Simulation summary

crystal	space group	system	functional	result
stannite-type Cu2ZnGeS4	-	temperature: 300, mass of: Ge, mass: 118.7	Boltzmann equation in r2SCAN, with Ge's mass set to 118.7	r2SCAN Boltzmann-transport lattice thermal conductivity κ_lat at 300 K, averaged over x, y and z, with the mass of one element artificially changed 10.32 W/(m K); lattice thermal conductivity along the most conductive direction at 300 K (BTE, r2SCAN, atomic mass of one element changed) 10.67 W/(m K); κ_lat along the lowest-conductivity axis (T = 300 K, BTE, r²SCAN, mass of one atomic species changed) 9.62 W/(m K); κ_lat anisotropy ratio (max/min) at 300 K from the r2SCAN phonon BTE with mass substitution on a single element 1.11; isotopically pure average lattice thermal conductivity at 300 K (r2SCAN, BTE, one element's mass changed) 10.48 W/(m K); average phonon linewidth-to-frequency ratio at 300 K from the r2SCAN Boltzmann transport equation with the mass of one element modified 1.86 %
In5P3S3	Pmm2	-	HSE06 hybrid DFT	calculated energy gap 1.73 eV
Co3AlO6	R3	-	r2SCAN+U	average volume per atom 8.5 Å³ per atom
Sc4ZnAl3	R-3m	-	r2SCAN with the coupling to phonons	Sommerfeld coefficient γ (r2SCAN, SOC-corrected where applicable) 9.58 mJ/(mol K²)
Y12Fe5C15	P-62m	-	r2SCAN meta-GGA	average volume per atom 15.0 Å³ per atom
MgAgBi	F-43m	-	r2SCAN+rVV10, harmonic	softest optical mode frequency at the Γ point (r2SCAN, negative for an unstable mode) 119 cm⁻¹; frequency of the top phonon branch at Γ at the r2SCAN level, ignoring LO-TO splitting 161 cm⁻¹; DFT (r2SCAN) frequency of the lowest-lying period-doubling lattice mode (imaginary taken as negative) 30 cm⁻¹; largest imaginary phonon frequency (r2SCAN, given as negative, 0 if none) 0 cm⁻¹; upper limit of the r2SCAN phonon spectrum 215 cm⁻¹; first moment of the normalized r2SCAN phonon density of states 114 cm⁻¹
WSi	P2_13	(210) facet	r2SCAN meta-GGA	E_surf 2.53 J/m^2
NpIrSn	Amm2	-	r2SCAN meta-GGA	TDDFT absorption depth at 30.4 nm 13.3 nm; TDDFT absorption depth at 58.4 nm 12.7 nm; TDDFT reflectance at 30.4 nm 1.36 %; TDDFT reflectance at 58.4 nm 3.53 %
Hf3CAs	Cmcm	(011) facet	r2SCAN meta-GGA	work function Φ 3.65 eV
Cs2AgCd	Cmcm	-	r2SCAN meta-GGA	average volume per atom 54.6 Å³ per atom
ZrWO4	I4_1/amd	-	r2SCAN meta-GGA	enthalpy of formation -2.72 eV atom⁻¹
Mg2Ge3O8	P63mc	-	r2SCAN+U	enthalpy of formation -2.27 eV atom⁻¹
BaTe2	I4/mcm	-	r2SCAN meta-GGA	aa component of the lattice thermal conductivity tensor at 300 K (BTE with r2SCAN force constants) 1.42 W/(m K); b-axis lattice thermal conductivity at 300 K from the Boltzmann transport equation with r2SCAN 1.42 W/(m K); lattice contribution to the c-axis thermal conductivity at 300 K from Boltzmann transport theory at the r2SCAN level 1.39 W/(m K); κ-weighted median phonon MFP (r2SCAN, BTE, 300 K) 9.4 nm; average lattice thermal conductivity κL at 300 K without isotope scattering (Boltzmann transport equation, r2SCAN) 1.42 W/(m K); 4ph scattering rate Γ_4ph normalised by the total rate for heat-carrying modes at 300 K (BTE with r2SCAN force constants) 9.5 %
NaGe2N3	Cmc2_1	-	r2SCAN meta-GGA	B0 152 GPa
Cu2MgSiSe4	I-42m	-	r2SCAN meta-GGA	mean linear thermal expansion coefficient at 300 K within the full quasi-harmonic approximation (r2SCAN) 9.4 ppm/K; degree of cancellation of the positive thermal expansivity contribution by negative-γ phonon modes at T = 300 K (r2SCAN meta-GGA) 14 %; minimum principal CTE α_min at 300 K (r2SCAN) 8.3 ppm/K; maximum coefficient of linear thermal expansion in any direction at 300 K (r2SCAN) 10.3 ppm/K; lowest axial thermal expansion coefficient α_min at 300 K from r²SCAN 8.3 ppm/K
Sc2Pt4GaGe	Amm2	-	r2SCAN meta-GGA	CIELAB a* − b* -3.9
Zr2Pd3P3	Pnma	(001) surface	r2SCAN meta-GGA	E_surf 1.11 J/m^2
ScCrTeO6	P321	-	HSE06, on the structure from r2SCAN	high-frequency relative permittivity 4.12
GaOsO4	I41md	-	r2SCAN meta-GGA	net magnetic moment μ 0.00 Bohr magnetons per atom
Ta6Si5	Ibam	-	r2SCAN meta-GGA	enthalpy of formation -0.52 eV atom⁻¹
Y3Rh3Ga8	Immm	(010) facet	r2SCAN meta-GGA	E_surf 1.42 J/m^2
AgCrO4	P-1	-	r2SCAN+U	average volume per atom 14.1 Å³ per atom
KMnBr3	Pnma	-	r2SCAN+U+rVV10, at 300 K with vibrations	atomic volume at 300 K with phonon contributions (r2SCAN+U) 28.82 Å³ per atom
Cu2GaS3	Cc	-	HSE06 hybrid DFT	net magnetic moment μ 0.14 Bohr magnetons per atom
Ru2B3	P6_3/mmc	(20-23) facet	r2SCAN meta-GGA	E_surf 3.01 J/m^2
NaCl-type SrO	-	temperature: 300, mass of: O, mass: 4.0	Boltzmann equation in r2SCAN, with O's mass set to 4	relative coherence contribution to the lattice thermal conductivity at 300 K (BTE, r2SCAN, one element's mass changed) 0.44 %; four-phonon contribution to the total scattering rate of heat-carrying phonons at 300 K with one element's mass modified (BTE, r2SCAN) 19.7 %; phonon MFP at 50% κL accumulation at 300 K from the r2SCAN BTE with the atomic mass of one element modified 60.0 nm; BTE-calculated LTC along the a axis at 300 K using r2SCAN with one element assigned a different mass 28.74 W/(m K); κL along b at 300 K (r2SCAN, phonon BTE, modified mass for one element) 28.74 W/(m K); κph ∥ c (300 K, phonon BTE, DFT-r2SCAN, modified mass for one element) 28.74 W/(m K)
CsPd2O3	R-3m	-	HSE06 hybrid DFT	calculated energy gap 1.92 eV
Sr5Rh14B10	Fmmm	-	Meep, on r2SCAN	wire-grid polarization extinction ratio (PER) at 365 nm 24.1 dB; WGP transmittance T at λ = 365 nm 65 %
Sc3PS2	Immm	-	r2SCAN meta-GGA	crystal density 3.52 g/cc; energy above the convex hull of competing phases -5 meV/atom; cohesion energy 5.59 eV atom⁻¹; total density of states (TDOS) at EF 0.42 per eV per atom
NiIr3	I4/mmm	-	r2SCAN meta-GGA	root mean square Fermi velocity 4.66 10⁵ m/s; a-axis plasma energy ħω_p 7.13 eV; b-axis plasma frequency 7.13 eV; ωp,c 4.69 eV
NbSe2Br2	P-1	-	Boltzmann equation in r2SCAN+rVV10	off-diagonal fraction κOD/κL at 300 K (BTE, r2SCAN) 1.92 %; lattice thermal conductivity anisotropy ratio κ_max/κ_min at 300 K (BTE, r2SCAN) 6.87; r2SCAN BTE phonon thermal conductivity κph in the direction of poorest heat conduction at 300 K 0.89 W/(m K); ⟨Γ/ω⟩ (phonon BTE, r2SCAN, 300 K) 1.47 %; orientation-averaged phonon thermal conductivity at 300 K from r²SCAN Boltzmann transport calculations 3.62 W/(m K)
AgAlTe2	I-42d	temperature: 300, grain: 20, mass of: Ag, mass: 6.9	Boltzmann equation in the hybrid HSE06, with Ag's mass set to 6.9	wave-like tunneling fraction of κL at 300 K from the HSE06 Boltzmann transport equation with one element's atomic mass altered 2.16 %; 4ph share of the total scattering rate of heat-carrying phonons at 300 K (HSE06 phonon BTE, mass substitution on one element) 17.5 %; phonon mean free path at 50% cumulative lattice thermal conductivity at 300 K (BTE, HSE06, one element's mass changed) 77.5 nm; HSE06 phonon BTE thermal conductivity in the a direction at 300 K with a modified mass for one atomic species 4.97 W/(m K); BTE-calculated LTC along the b axis at 300 K using the HSE06 hybrid functional with one element assigned a different mass 4.97 W/(m K); HSE06 phonon thermal conductivity in the c direction at 300 K from the Boltzmann transport equation with the mass of one atomic species changed 4.84 W/(m K)